DFT results

Crystal & Space group & Functional & Result \\
\hline
Pb2InUS6 & R3 & r2SCAN+rVV10 & magnitude of m$_s$(U) with SOC 1.08 μ_B \\
VFeRuIr & Pmmm & r²SCAN & magnitude of m$_s$(Fe) with SOC 2.89 μ_B \\
RbTl$_2$VI$_6$ & R3 & r2SCAN+U+rVV10 & magnitude of m$_s$(V) with SOC 2.03 μ_B; total m$_s$ (with SOC) 2.01 μB per formula unit \\
AgBiCu2F8 & I422 & r2SCAN+U & magnitude of m$_s$(Cu) with SOC 0.78 μ_B \\